Calculations on Mn3Ni24AlGe4 in Pm-3m with r2SCAN yield a magnetization M of 0.64 μB/atom.

With r2SCAN, we obtain for Au2OsO6 in P-1 (no spin) a calculated smallest direct gap of 0.38 eV.